{"compound": "PdUO4", "space_group": "P-1", "system": "no spin", "method": "r2SCAN", "bulk modulus [GPa]": 79}